At the SCAN level, HfZrSi [Ima2] (remark: doubtful: it includes the strain energy of another functional's geometry) shows an alloy formation enthalpy from the I4/mcm parent compounds Hf₂Si and Zr₂Si of 4.140 meV per atom.
At the DFT-LDA level, CaF2 [Pnnm] shows an E − E_fluorite of 105.3 meV per atom.
According to HSE, Ba2ZrS2Te2 [I4/mmm] has a calculated minimum direct energy gap of 0.628 eV.
According to PET-OMAD-S (machine-learned potential), HgSbAs [P3m1] has an average volume per atom of 25.0 Å³ per atom.
According to PET-OMat-S (machine-learned potential), Pb₄Cu₂SeTe₅ [P3m1] (remark: without LO-TO splitting) has a maximum zone-center phonon frequency (no LO-TO splitting) of 129 1/cm.
According to PBEsol+D4, CsRbNa₂S₂ [P4mm] has a hole effective mass (harmonic mean over directions) of 1.228 m_e, an arithmetic mean of the Voigt and Reuss shear moduli of 12.11 GPa, a Young's modulus (Voigt–Reuss–Hill average) of 31.20 GPa, an elastic stiffness coefficient c11 of 45.13 GPa and an elastic stiffness coefficient c12 of 8.76 GPa.
At the PBEsol+SOC level, Rb₂Na₂SeTe [P4mm] (at the lattice parameters of K₂Na₂SeTe) shows a calculated minimum direct energy gap of 1.805 eV.
At the GGA-PBEsol level, Pb₄SSe₃ [R3̄m] shows an average volume per atom of 27.7 Å³ per atom.